DFT results

- Li3YbSb2 (space group P-3m1): r²SCAN V<sub>zz</sub> at the Sb nucleus 6.27 ×10²¹ V/m², asymmetry parameter of the electric field gradient at Sb 0.01, Sb quadrupolar coupling constant C<sub>Q</sub> (absolute value) 82.3 MHz, highest-frequency Sb NQR line 24.7 MHz
- Y3Ir2PtIn2Sn (space group Amm2): r²SCAN interband imaginary permittivity ε″ at 0.5 eV 45, interband imaginary permittivity ε″ at 0.75 eV 28, interband imaginary permittivity ε″ at 1 eV 30, interband imaginary permittivity ε″ at 1.25 eV 22, interband imaginary permittivity ε″ at 1.5 eV 21, interband imaginary permittivity ε″ at 2 eV 14
- Ir<sub>2</sub>CaBaN<sub>2</sub> (space group P-4m2): r²SCAN wavelength of the reflectance dip 540 nm, dip reflectivity R<sub>dip</sub> 37 %
- Li2SrNb2O7 (space group I4/mmm): r²SCAN Pugh ratio (K/G) 1.55, P-wave velocity V<sub>P</sub> 6.76 km s⁻¹, transverse wave speed c<sub>T</sub> 3.98 km s⁻¹, Debye-averaged speed of sound 4.41 km s⁻¹, characteristic Debye temperature Θ 578 K, minimum lattice thermal conductivity 1.6 W/m·K
- Ga<sub>3</sub>V<sub>12</sub>Si (space group Pmmm): r²SCAN shortest V–V bond length 2.30 Å, first-neighbor distance r(V–Si) 2.59 Å, first-neighbor distance r(V–Ga) 2.65 Å
- Bi<sub>2</sub>La<sub>5</sub>Sb<sub>2</sub> (space group Cmce): r2SCAN+rVV10 per-atom electron population of the occupied Bi(6p) states 3.7, barycentre of the filled part of the Bi 6p band referenced to the Fermi energy -2.34 eV, per-atom electron population of the occupied Sb(5s) states 1.5, barycentre of the filled part of the Sb 5s band referenced to the Fermi energy -9.43 eV, per-atom electron population of the occupied Sb(5p) states 3.6, barycentre of the filled part of the Sb 5p band referenced to the Fermi energy -2.74 eV
- Al<sub>2</sub>PtLaGe (space group I4mm): r²SCAN ρλ along the worst axis 24.2 ×10⁻¹⁶ Ω m²
- Ir<sub>6</sub>FeTi (space group P4/mmm): r2SCAN+SOC MAE per unit volume 2.80 MJ/m³, E<sub>MCA</sub> 2.0 meV per magnetic atom